According to PW91, tetragonal InBi(001) surface [P4/nmm, #129] (9.7 Å thin film) has a calculated E_gap of 0.0 eV.
At the HSE06 level, orthorhombic Pb2Ge2SSeTe2 [Pmm2, #25] shows a calculated E_gap of 0.7 eV.
At the HSE06@PBE level, a 2D sheet of PdPtSe2S2 shows a calculated E_gap of 2.1 eV.
At the HSE06@PBE level, monoclinic Ga2GeSiO7 [Cm, #8] shows a calculated E_gap of 4.9 eV.
At the HSE06@PBE level, tetragonal HfO2(100) surface (7.1 Å thin film) shows a calculated E_gap of 5.6 eV. When bulk HfO2 (phase not stated) is measured, the band gap is 5.68 eV.
At the HSE06@PBE level, monoclinic InGaAlN3(001) surface [P2_1, #4] (14.7 Å thin film) shows a calculated E_gap of 2.8 eV.
According to PBE, a (110)-cut slab of TiZn (thickness ~9 Å, Ni replacing the outermost Zn atoms) has a calculated E_gap of 0.0 eV.
At the LDA level, trigonal ScCoTeSe(11-20) surface [P3m1, #156] (5.5 Å thin film) shows a calculated E_gap of 0.0 eV.